Computed values

## ordered Al0.375In0.125Ga0.5Sb (space group P1)
HSE results
remark: doubtful: it includes the strain energy of another functional's geometry
mixing energy relative to InGaSb2 and AlGaSb2 in the Cm structure: 2.251 meV atom⁻¹